PBEsol on r2SCAN+rVV10 geometries gives La in place of Hf at the head-to-tail 90° domain wall on (011) in polar orthorhombic (Pca21) HfO2 (a twin that exchanges b and c, by the operation (a,c,b), charge -1, defect at (0.5, 0.5, 0) of the non-polar parent's cell, one defect per 74 Å² of wall, wall moving with oxygen staying in its cation tetrahedron) (remark: not checked against measurements; the periodic cell distorts the wall's potential step; the wall slides freely from some places; uncorrected for its images' field, which can attract the wall) an Ea for domain-wall motion past the defect (overall, easy direction) of 0.457 eV and an overall energy barrier for the domain wall to pass the defect, harder direction of 0.524 eV.

DFT (r2SCAN) predicts that an In-for-Mg substitution (In_Mg) in rutile MgF2 [#136] has an unpaired electron count at charge +1 of 0.0, an unpaired electron count at charge 0 of 1, an unpaired electron count at charge -1 of 0.0 and a local magnetic moment on the In atom in charge state 0, within its PAW sphere of 0.47 Bohr magnetons.

HSE06 on r2SCAN geometries predicts that an O atom (bonded to 3 In; 2.66 Å from the defect) at an O vacancy (charge 0; the missing O was bonded to 3 In and 1 Zn; nearest metals In at 1.7 Å, In at 2.1 Å, Zn at 2.3 Å, In at 2.4 Å and Zn at 3.3 Å) in amorphous multicomponent oxide with In, Ga and Zn cations in a mole ratio of 4:1:1 (remark: such values missed their lab check; a learned potential made the glass; it may ionize in a larger cell) has a ¹⁷O QCC (C_Q) of 1.93 MHz.

HSE06 on r2SCAN geometries predicts that an O atom (bonded to 1 Ga and 2 Zn at 1.81 to 1.94 Å) in amorphous multicomponent oxide with In, Ga and Zn cations in a mole ratio of 4:2:3 (defect-free, quenched sample 5) (remark: such values missed their lab check; a learned potential made the glass) has a ¹⁷O QCC (C_Q) of 4.75 MHz.

binary-encounter-Bethe (BEB) theory on Hartree-Fock orbitals with an ωB97M-V threshold predicts that gaseous Ni(CO)2 (name: dicarbonylnickel) (remark: not checked against measurements; its ionization threshold is unsure; Hartree-Fock's electronic state may differ from DFT's) has an electron-impact TICS at 8 eV of 0.0189 Å², an electron-impact TICS at 10 eV of 0.162 Å², an electron-impact TICS at 12 eV of 0.446 Å², an electron-impact TICS at 15 eV of 0.963 Å², an electron-impact TICS at 20 eV of 2.06 Å² and an electron-impact TICS at 30 eV of 4.52 Å².

RPBE gives cluster of 2 Cu atoms on Rh(111) (lowest form found, unreacted with the surface) (remark: the same calculation in r2SCAN+rVV10 missed its lab check) an average adatom–adatom binding energy per atom of the cluster, isolated-adatom reference (positive = attractive) of 0.10 eV, a binding energy of one atom to the rest of the adsorbed cluster, relative to an isolated adatom (positive if bound) of 0.21 eV, an E_f/atom, referenced to the bulk metal of 0.35 eV and a cluster binding energy per atom with respect to atoms in vacuum (> 0 if bound) of 2.69 eV.

HSE06 (partly with r2SCAN force constants) + T-matrix and Boltzmann transport predicts that an Y-for-Si substitution (Y_Si) in 3C-SiC (charge -1, no free-carrier scattering, 1e20 defects/cm³) (remark: the same calculation in r2SCAN missed its lab check on dopants that give free carriers; the defect's scattering is probably a little low; may not be converged in the phonon mesh; from a small supercell, whose images affect the defect strongly) has a lattice thermal conductivity (LTC) at T = 200 K of 263 W/(m K), a lattice thermal conductivity (LTC) at T = 400 K of 167 W/(m K) and a lattice thermal conductivity (LTC) at T = 600 K of 123 W/(m K).

RPBE//r2SCAN+rVV10 predicts that the ligand transfer O* + CF4 → O-CF3* + F*, which hands F to a top Hf atom (originally bonded to 6 O) on bare monoclinic HfO2(-111) (1.31 nm² cell) (remark: not checked against measurements) has a forward activation barrier starting from the adsorbed reactant of 1.98 eV, a transition state energy with respect to the separated reactants of 2.26 eV, a reverse activation energy of 3.33 eV and an effective barrier, defined as the largest rise from any state to a later state of 2.26 eV.

DFT-PBEsol gives the open step along [1-100] on the (0001) surface of Ru [P63/mmc] (unreconstructed, one layer high, from the vicinal (1 1 -2 14) surface with terraces 9.4 Å wide, mean of two alternating steps, mean over the Ru atoms with 11 neighbours within 3.15 Å) a z − z_bulk (z along the outward normal of the vicinal surface) of 0.03 Å, a mean signed deviation of bond lengths from their bulk values of -0.4 % and an occupied d-band center relative to the Fermi level of -3.18 eV.

scalar-relativistic MP2 predicts that a two-atom system of uncharged Ar and Pt in free space (lowest electronic state found, head-on collision, by centre-of-mass energy) (remark: not checked against measurements) has a distance of closest approach r0 at E = 300 eV of 0.846 Å, a distance of closest approach r0 at E = 1000 eV of 0.614 Å and a distance of closest approach r0 at E = 3000 eV of 0.4326 Å.

LAK on r2SCAN geometries gives an O atom (bonded to 2 Ga and 1 Zn; 3.30 Å from the defect) at an O vacancy holding one H (charge -1; as H on metal; the missing O was bonded to 2 In, 1 Ga and 1 Zn; nearest metals In at 1.6 Å, In at 2.0 Å, Zn at 2.2 Å, Ga at 3.3 Å and Ga at 3.4 Å) in amorphous InGaZnO4 (remark: such values missed their lab check; a learned potential made the glass; metals trap two of the electrons, and in HSE06 such forms are almost never as stable as charge +1) a ¹⁷O QCC (C_Q) of 5.16 MHz.

scalar-relativistic r2SCAN predicts that a two-atom system of uncharged Ca and Tc in free space (lowest electronic state found) has an energy of the next electron configuration found above the lowest at 0.35 Å separation of 0.88 eV, an energy of the next electron configuration found above the lowest at 0.4 Å separation of 0.14 eV, an energy of the next electron configuration found above the lowest at 1 Å separation of 0.53 eV, an energy of the next electron configuration found above the lowest at 1.1 Å separation of 0.63 eV, an energy of the next electron configuration found above the lowest at 1.2 Å separation of 0.08 eV and an energy of the next electron configuration found above the lowest at 1.3 Å separation of 0.71 eV.